DFT results

We ran LDA on Ge3Si11 in R3m (-0.5% [0001] uniaxial strain) and found that its calculated smallest direct gap is 0.910 eV.
We ran PBEsol0 on InScN2 in Cm and found that its calculated smallest direct gap is 3.085 eV.
We ran PBE on TiZrSn2O6 in P4mm (P = 2 GPa) and found that its calculated smallest direct gap is 2.369 eV.
We ran revPBE on a sheet of BiSbSe3 (ε_biax = +4.8% in plane) and found that its calculated smallest direct gap is 0.587 eV.